First-principles data

Q: What does the Bethe-Salpeter equation (on r2SCAN's bands) give for trigonal calcium hexafluorosilicate (CaSiF₆) [P312, no. 149] (gap: G0W0)?
A: The BSE binding energy of the lowest singlet exciton is 1.890 eV, the E(first bright exciton) − E(S1) is 98 meV, the total oscillator strength of the first bright excitonic transition is 0.26 per nm³, the oscillator strength of the first bright exciton along its strongest polarization direction is 0.8 per nm³ and the singlet–triplet exchange splitting of the lowest exciton is 257.7 meV.

Task: estimate the the Bethe-Salpeter equation (on r2SCAN's bands) result for monoclinic NaP₂N₃F₂ [Cm, no. 8].
Answer: BSE binding energy of the lowest singlet exciton 1.357 eV, E(first bright exciton) − E(S1) 303 meV and singlet–triplet exchange splitting of the lowest exciton 170.1 meV

Task: estimate the the Bethe-Salpeter equation (on r2SCAN's bands) result for rhombohedral CaHgO₂ [R3̄m, no. 166].
Answer: BSE binding energy of the lowest singlet exciton 0.869 eV and singlet–triplet exchange splitting of the lowest exciton 428.6 meV

Task: estimate the the Bethe-Salpeter equation (on r2SCAN's bands) result for cubic FLiBe (Li₂BeF₄) [Fd3̄m, no. 227].
Answer: BSE binding energy of the lowest singlet exciton 2.067 eV, E(first bright exciton) − E(S1) 32 meV, splitting between the lowest singlet and the first non-dark singlet 32 meV, total oscillator strength of the first bright excitonic transition 19.59 per nm³, oscillator strength of the first bright exciton along its strongest polarization direction 19.6 per nm³ and singlet–triplet exchange splitting of the lowest exciton 336.6 meV

Task: estimate the the Bethe-Salpeter equation (on r2SCAN's bands) result for tetragonal RbPb₂ClF₄ [P4/mmm, no. 123].
Answer: BSE binding energy of the lowest singlet exciton 0.577 eV, E(first bright exciton) − E(S1) 0.000 meV, total oscillator strength of the first bright excitonic transition 0.27 per nm³, oscillator strength of the first bright exciton along its strongest polarization direction 0.8 per nm³ and singlet–triplet exchange splitting of the lowest exciton 208.6 meV

Q: What does the Bethe-Salpeter equation (on r2SCAN's bands) give for double perovskite Ba₂CdWO₆ (gap: HSE06)?
A: The BSE binding energy of the lowest singlet exciton is 1.139 eV, the E(first bright exciton) − E(S1) is 364 meV, the total oscillator strength of the first bright excitonic transition is 1.98 per nm³, the oscillator strength of the first bright exciton along its strongest polarization direction is 2.0 per nm³ and the singlet–triplet exchange splitting of the lowest exciton is 364.3 meV.

Task: estimate the the Bethe-Salpeter equation (on r2SCAN's bands) result for orthorhombic aluminum orthoborate (AlBO₃) [Pbca, no. 61].
Answer: BSE binding energy of the lowest singlet exciton 0.684 eV, E(first bright exciton) − E(S1) 474 meV, splitting between the lowest singlet and the first non-dark singlet 45 meV and singlet–triplet exchange splitting of the lowest exciton 75.0 meV

Task: estimate the the Bethe-Salpeter equation (on r2SCAN's bands) result for rhombohedral Cs₄BiSbCl₁₂ [R3̄m, no. 166] (gap: HSE06).
Answer: BSE binding energy of the lowest singlet exciton 0.464 eV, E(first bright exciton) − E(S1) 0.000 meV, splitting between the lowest singlet and the first non-dark singlet 0.000 meV, total oscillator strength of the first bright excitonic transition 0.29 per nm³, oscillator strength of the first bright exciton along its strongest polarization direction 0.4 per nm³ and singlet–triplet exchange splitting of the lowest exciton 5.1 meV